Calculated properties

| Compound | Case | Theory | Remark | Result |
|---|---|---|---|---|
| monoclinic HfO2(-111) fluorinated to 18.3 F atoms/nm² | O atom (bonded to O) of intact adsorbed O3, coverage = 0.76/nm2 | PBEsol ΔSCF on r2SCAN+rVV10 geometries | its lab check passed, but had no case like this; the surface is metastable, as it has a lower form; less sure, as electrons probably drifted into a level that the hole pulls down | E_B(O 1s) (adsorbate-free surface E_vac = 0, calibrated to one experimental line) 540.24 eV; O 1s BE shift from the substrate signal 2.41 eV |
| hydroxyl-terminated α-Al2O3(0001) at a bridging OH coverage of 15.3 nm⁻² | surface O atom (bonded to 2 Al, and to Co of the adsorbate; accepting an H bond from O; 0.1 Å below the adsorbate-free surface's top heavy atom) beside the adsorbed product of the step O-H* + CoCp(CO)2 → O-Co(CO)2* + CpH, coverage = 0.73/nm2 | PBEsol ΔSCF on r2SCAN+rVV10 geometries | its lab check passed, but had no case like this; the product may have lower forms | E_B(O 1s) (adsorbate-free surface E_vac = 0, calibrated to one experimental line) 533.89 eV; O 1s BE shift from the substrate signal -0.45 eV |
| bare anatase TiO2(101) | surface O atom (bonded to 2 Ti, and to Ga of the adsorbate; level with the adsorbate-free surface's top heavy atom) beside intact adsorbed GaEt3, coverage 0.86 per nm² | PBEsol ΔSCF on r2SCAN+rVV10 geometries | its lab check passed, but had no case like this | E_B(O 1s) (adsorbate-free surface E_vac = 0, calibrated to one experimental line) 535.80 eV; O 1s BE shift from the substrate signal 0.13 eV |
| amorphous SiO2 with 4.1 OH per nm² | surface O atom (bonded to Si, and to V of the adsorbate; accepting an H bond from O; 0.6 Å below the adsorbate-free surface's top heavy atom; one of 2 alike) beside the adsorbed product of the step O-H* + O-VO(OiPr)2* → (O)2VO(OiPr)* + iPrOH (earlier: VO(OiPr)3 binds at O-H and loses OiPr as iPrOH), coverage 0.69 per nm² | HSE06 ΔSCF on r2SCAN+rVV10 geometries | its lab check passed, but had no case like this; one small patch, and a learned potential made the glass; the surface is metastable, as it has a lower form; the product may have lower forms | E_B(O 1s) (adsorbate-free surface E_vac = 0, calibrated to one experimental line) 537.69 eV; O 1s BE shift from the substrate signal -0.48 eV |
| bare hexagonal La2O3(0001) | O atom (in CHO2; bonded to C, and to 2 La of the surface) of reacted HCOOH (split into CHO2 (on La) and H (on O)), coverage 0.83 per nm² | HSE06 ΔSCF on r2SCAN+rVV10 geometries | its lab check passed, but had no case like this; other products may be lower; a little less sure, as it converged slowly | E_B(O 1s) (adsorbate-free surface E_vac = 0, calibrated to one experimental line) 536.29 eV |
| hydroxylated m-ZrO2(-111) slab with 4.5 bridge-bonded OH per nm² of surface | surface O atom (bonded to H and Zr, and to Hf of the adsorbate; 0.9 Å above the adsorbate-free surface's top heavy atom) beside intact adsorbed HfCp2Cl2, coverage = 0.75/nm2 | PBEsol ΔSCF on r2SCAN+rVV10 geometries | its lab check passed, but had no case like this; partly dissociated, with a bond stretched by over 18%; at best metastable, as a reacted form is lower; a bond of the surface opens | E_B(O 1s) (adsorbate-free surface E_vac = 0, calibrated to one experimental line) 536.34 eV; O 1s BE shift from the substrate signal 1.51 eV |
| hydroxylated wurtzite ZnO(0001) surface with 5.6 OH per nm² in bridge sites | surface O atom (bonded to H and 2 Zn; 0.2 Å above the adsorbate-free surface's top heavy atom) beside the adsorbed product of the step O-GaMe2* + H2O → O-GaMe(OH)* + CH4 (earlier: GaMe3 binds at O-H and loses Me as CH4), coverage = 0.92/nm2 | r2SCAN ΔSCF on r2SCAN+rVV10 geometries | its lab check passed, but had no case like this; the slab has an unscreened polarization field; the slab's own field lowers the top's lines by roughly 0.2 eV against the substrate's; the product may have lower forms | E_B(O 1s) (adsorbate-free surface E_vac = 0, calibrated to one experimental line) 534.50 eV; O 1s BE shift from the substrate signal 1.23 eV; initial-state O 1s chemical shift referenced to the substrate signal 0.19 eV |
| clean β-Si3N4(0001) surface | O atom (in C5HF6O2; bonded to C, and to Si of the surface; one of 2 alike) of reacted hexafluoroacetylacetone (enol) (split into C5HF6O2 (on N and Si) and H (on N)), coverage = 0.67/nm2 | HSE06 ΔSCF on r2SCAN+rVV10 geometries | its lab check passed, but had no case like this; the surface is metastable, as it has a lower form; other products may be lower | E_B(O 1s) (adsorbate-free surface E_vac = 0, calibrated to one experimental line) 537.66 eV |
| am-Ta2O5 with a surface OH concentration of 4.7 per nm² | surface O atom (bonded to 2 Ta, and to Ta of the adsorbate; 2.0 Å below the adsorbate-free surface's top heavy atom) beside the adsorbed product of the step O-H* + O-TaCl4* → (O)2TaCl3* + HCl (earlier: TaCl5 binds at O-H and loses Cl as HCl), coverage = 0.79/nm2 | HSE06 ΔSCF on r2SCAN+rVV10 geometries | its lab check passed, but had no case like this; one small patch, and a learned potential made the glass; the surface is metastable, as it has a lower form; the product may have lower forms | E_B(O 1s) (adsorbate-free surface E_vac = 0, calibrated to one experimental line) 534.83 eV; O 1s BE shift from the substrate signal -0.49 eV |